Calculated properties

Crystal	Symmetry	System	Method	Mean outward shift of the defect site's first shell of neighbours [Å]	Largest shift of a host atom [Å]
GaAlP2	Cm	neutral Al vacancy (site 3 of 3), 36-atom cell	r²SCAN	-0.028	0.070